DFT results

1. InF<sub>3</sub> in No. 167, magnesium on the indium site (Mg<sub>In</sub>), under -1.5% of biaxial strain in the (0001) plane, 1 in 8: PBEsol a-axis length 5.265 Å, unit cell dimension c 14.62 Å, average nearest-neighbor distance at the 6-coordinate dopant site 1.987 Å, atomic volume change ΔΩ/Ω<sub>0</sub> -0.361 %
2. Si<sub>2</sub>GeSn in No. 166, indium on the silicon site (In<sub>Si</sub>) (next to 1 Si and 3 Sn), 1 in 16: r²SCAN a-axis length 4.093 Å, unit cell dimension c 40.76 Å, average nearest-neighbor distance at the 4-coordinate dopant site 2.652 Å, atomic volume change ΔΩ/Ω<sub>0</sub> 1.482 %
3. ZnSn<sub>2</sub>Mg<sub>3</sub>O<sub>6</sub> in No. 6, fluorine on the oxygen site (F<sub>O</sub>) (next to 1 Mg and 3 Sn), 1 in 24: rVV10 a-axis length 3.571 Å, unit cell dimension b 4.262 Å, unit cell dimension c 10.74 Å, average nearest-neighbor distance at the 4-coordinate dopant site 2.434 Å, atomic volume change ΔΩ/Ω<sub>0</sub> 2.164 %
4. V2W3C2N3 in P3m1: r²SCAN a-axis length 2.850 Å, unit cell dimension c 13.76 Å
5. MgCd4ZnS6 in Pm: r²SCAN a-axis length 7.059 Å, unit cell dimension b 4.064 Å, unit cell dimension c 9.979 Å
6. Fe<sub>13</sub>Ge<sub>3</sub> in No. 221, indium on the iron site (In<sub>Fe</sub>) (site 4 of 4), 1 in 26: PBEsol a-axis length 5.694 Å, average nearest-neighbor distance at the 8-coordinate dopant site 2.603 Å, atomic volume change ΔΩ/Ω<sub>0</sub> 3.643 %
7. Al<sub>3</sub>Sc<sub>4</sub>N<sub>7</sub> in No. 160: r²SCAN a-axis length 3.054 Å, unit cell dimension c 52.21 Å
8. SnPtNb<sub>14</sub> in No. 65, zirconium on the niobium site (Zr<sub>Nb</sub>) (site 6 of 6), 3.57% Zr: r²SCAN a-axis length 6.863 Å, unit cell dimension b 9.242 Å, unit cell dimension c 9.141 Å, average nearest-neighbor distance at the 14-coordinate dopant site 3.087 Å, atomic volume change ΔΩ/Ω<sub>0</sub> 0.606 %
9. TiSiC<sub>2</sub> in No. 156, gallium on the silicon site (Ga<sub>Si</sub>), 1 in 9: r²SCAN a-axis length 3.251 Å, unit cell dimension c 5.146 Å, average nearest-neighbor distance at the 4-coordinate dopant site 2.066 Å, atomic volume change ΔΩ/Ω<sub>0</sub> 0.937 %
10. stannite-type SnZnCu<sub>2</sub>S<sub>4</sub>, molybdenum on the zinc site (Mo<sub>Zn</sub>), 1 in 5: r²SCAN a-axis length 5.456 Å, unit cell dimension c 10.76 Å, average nearest-neighbor distance at the 4-coordinate dopant site 2.303 Å, atomic volume change ΔΩ/Ω<sub>0</sub> 1.042 %
11. alpha-Ta<sub>2</sub>SrO<sub>6</sub>, hafnium on the strontium site (Hf<sub>Sr</sub>), 1 in 4: r²SCAN a-axis length 11.17 Å, unit cell dimension b 7.591 Å, unit cell dimension c 5.364 Å, average nearest-neighbor distance at the 8-coordinate dopant site 2.281 Å, atomic volume change ΔΩ/Ω<sub>0</sub> -4.117 %
12. Al<sub>5</sub>RuSc in No. 123, gold on the ruthenium site (Au<sub>Ru</sub>), 1 in 4: r²SCAN a-axis length 4.222 Å, unit cell dimension c 6.730 Å, average nearest-neighbor distance at the 8-coordinate dopant site 2.588 Å, atomic volume change ΔΩ/Ω<sub>0</sub> 1.181 %
13. Ga<sub>3</sub>AgSr<sub>2</sub> in No. 69, silicon on the gallium site (Si<sub>Ga</sub>) (site 1 of 2), 1 in 18: r²SCAN a-axis length 8.701 Å, unit cell dimension b 9.044 Å, unit cell dimension c 15.60 Å, average nearest-neighbor distance at the 3-coordinate dopant site 2.524 Å, atomic volume change ΔΩ/Ω<sub>0</sub> -0.410 %
14. Ba4Al5 in P63/mmc, Cs substituting for Ba (10-fold site), 1 in 16: r²SCAN a-axis length 6.075 Å, unit cell dimension c 18.29 Å, average nearest-neighbor distance at the 10-coordinate dopant site 3.924 Å, atomic volume change ΔΩ/Ω<sub>0</sub> 1.050 %
15. CdAg<sub>2</sub>GeSe<sub>3</sub>Te in No. 8, bismuth on the germanium site (Bi<sub>Ge</sub>), 1 in 4: r²SCAN a-axis length 8.618 Å, unit cell dimension b 8.492 Å, unit cell dimension c 7.549 Å, average nearest-neighbor distance at the 4-coordinate dopant site 2.803 Å, atomic volume change ΔΩ/Ω<sub>0</sub> 2.575 %
16. PtAg2Cu3 in Pmmm: r²SCAN a-axis length 2.739 Å, unit cell dimension b 3.768 Å, unit cell dimension c 8.223 Å, crystal density 11.77 g/cm³, average nearest-neighbor distance ⟨d<sub>NN</sub>⟩ 2.562 Å, shortest nearest-neighbor distance 2.438 Å